We ran PBEsol on Hg substituting for Al (site 1 of 3) in MgLa2Zn3Al4 (C222) (1 in 12) and found that its density of states within about 0.4 eV of the Fermi level is 0.361 states/eV per atom.
We ran LDA on orthorhombic Sr₂MgAu₄Ge₃ (C222, #21) and found that its density of states within about 0.4 eV of the Fermi level is 0.412 states/eV per atom.
When a (010)-oriented surface of orthorhombic FePd₅ (Cmmm, #65) (film thickness 17.2 Å) is calculated with PBEsol, the density of states within about 0.2 eV of the Fermi level is 0.935 states/eV per atom, the spin polarisation near the Fermi level is -33.03 % and the largest spin moment on one atom is 3.348 μB.
We ran r2SCAN on a neutral vacant Mg site (6-fold site) in monoclinic Ca₃Mg₇Zn₂ (C2/m, #12) (36-atom simulation cell, with respect to the elemental phases) and found that its defect formation energy is 1.13 eV.
We ran HSE06 on a (010)-oriented surface of HT-TiPtGe (film thickness 5.8 Å) and found that its calculated band gap is 0.00 eV.
When a neutral vacant In site (site 1 of 4) in monoclinic In₄Ga₃AlP₈ (Pm, #6) (cell size N_atoms = 32) is calculated with LDA (remark: doubtful), the calculated widest gap near the Fermi level is 0.543 eV.
We ran PET-OMat-S (machine-learned potential) on a (0001)-oriented surface of rhombohedral Mg₄PdZn₂ (R-3m, #166) (film thickness 21.6 Å) and found that its surface energy is 0.68 J/m².
When a (110)-oriented surface of monoclinic KLiZnO₂ (C2/m, #12) (film thickness 9.4 Å) is calculated with r2SCAN, the electron affinity is 1.66 eV.
When the (010) surface of GaAlBAs3 (Cm) (3.8 Å film) is calculated with HSE06, the electron affinity is 3.46 eV.
When a Hg-for-In substitution in tetragonal MgPt₂In (P4/mmm, #123) (1 out of 8) is calculated with r2SCAN+SOC, the substitution energy is 0.62 eV.
When orthorhombic YGa₄ (Imma, #74) is calculated with PET-OMat-S (machine-learned potential), the shear modulus (Hill average) is 26.00 GPa, the Young's modulus (Hill average) is 68.92 GPa, the Poisson's ratio (Hill average) is 0.325, the longitudinal speed of sound in a polycrystal is 3.987 km/s, the transverse speed of sound in a polycrystal is 2.028 km/s and the elastic Debye temperature is 252.2 K.
We ran LDA on a sheet of Hf3PtS8 and found that its ionization potential is 6.35 eV.